First-principles data

| formula | space group | theory | magnetic moment [μB/atom] |
|---|---|---|---|
| O8Si3Sn | P3_221 | DFT (r2SCAN) | 0.00 |